DFT results

an O vacancy near the interface of ZrO2/SiO2 on Si(001), 2.3 Å into the amorphous SiO2 from interface 3, the second interface of SiO2 with ZrO2, at a site bonded to 2 Si, Fermi level at the VBM of Si, against O2 molecules
functional: r²SCAN
remark: one site in one model; not converged with the cell's size; not checked against measurements
ΔEf, charge state +1: 6.99 eV

amorphous Ga-Zn oxide (Ga:Zn = 1:2), metal with a share of the trapped electrons at interstitial H (charge -1; with two electrons trapped on metals)
functional: LAK ΔSCF on r2SCAN geometries
remark: not checked against measurements; a learned potential made the glass; without the cell's charged background, about 0.2 eV higher per unit of positive charge; some sites may ionize in a larger cell; most sites include a lasting rearrangement of the glass; most sites are probably less stable than at charge +1
average Zn 2p chemical shift at 38 zinc sites from the mean zinc binding energy in the defect-free film: -0.20 eV
lowest Zn 2p binding energy shift among 38 Zn sites with respect to the Zn average in the defect-free film: -0.71 eV
Zn 2p chemical shift with respect to the average Zn 2p binding energy in the defect-free film, highest of 38 sites where that atom is zinc: 0.55 eV
Zn 2p core-level shift (CLS) averaged over the 7 sites with 2 O as bonded neighbours and referenced to the mean Zn binding energy in the defect-free film: 0.22 eV
Zn 2p core-level shift (CLS) averaged over the 30 sites with 3 O as bonded neighbours and referenced to the mean Zn binding energy in the defect-free film: -0.29 eV

AlH₂–acac bond cleavage in AlH₂(acac)*, leaving AlH₂* and acac*, on Co(0001), acac: acetylacetonate
functional: harmonic transition-state theory on RPBE//rev-vdW-DF2
remark: the path may rise further; only an estimate, as no saddle converged; a reactant or product has no intact minimum; the reactant is unbound in this method, so this means little
base-10 logarithm of the forward reaction rate constant in s⁻¹ at 200 °C: 1.7
base-10 logarithm of the forward reaction rate constant in s⁻¹ at 300 °C: 3.5
base-10 logarithm of the forward reaction rate constant in s⁻¹ at 400 °C: 4.7

bare (0001)-oriented ruthenium surface, C atom (in C7H9; bonded to 3 C, and to Ru of the surface) of the adsorbed product of the step Ru(EtCp)2 → Ru(EtCp)* + EtCp*, coverage 0.99 per nm²
functional: PBEsol ΔSCF on r2SCAN+rVV10 geometries
remark: not checked against measurements; the product may have lower forms
core-level C 1s binding-energy shift (relative to C bonded to 3 C and Ru in gaseous Ru(EtCp)2, after adding the adsorbate-free surface's work function): -0.17 eV

bare (111)-oriented nickel surface, ordered monolayer of the thiol C18H38S (R-SH → RS* + ½ H2, R = octadecyl), 3.85 molecules per nm², 1 per cell
functional: r2SCAN+rVV10 on rev-vdW-DF2 geometries
remark: not checked against measurements; uncertain by about 0.2 μB
change in the ferromagnetic slab's spin magnetic moment on monolayer formation: -0.4 μB per molecule

amorphous SiO₂ grafted with 4.1 Si-CH₃ per nm², one impact of a neutral 15 eV Ar atom, incident along the normal, on a line that passes 0.98 Å from H 1.2 Å above the top and 1.54 Å from H 1.4 Å above the top, slab at 0 K, at the moment of the greatest force on the projectile
functional: r²SCAN
remark: not checked against measurements; one trajectory, not a mean; a learned potential made the glass
system potential energy measured from that of the unperturbed target and the free projectile: 5.44 eV

wurtzite GaN, Al_Ga-Mn_Ga pair, charge 0, spin 2, about Cs symmetry, nucleus: Ga with 4 N at 1.95 Å, 3.18 Å from the atom with the most spin, mean of 2 alike
functional: PBEsol on HSE06 geometries
remark: the sign means little, as η is near 1
CQ(⁶⁹Ga): -2.21 MHz

Pd-doped Rh Σ5 (210)[001] symmetric tilt grain boundary (fcc), substituting for Rh 3.7 Å from the boundary plane, one solute atom per 0.81 nm²
functional: r²SCAN
remark: this method missed its lab check
energy of the segregated solute minus that of the solute on a substitutional site in bulk Rh: -0.06 eV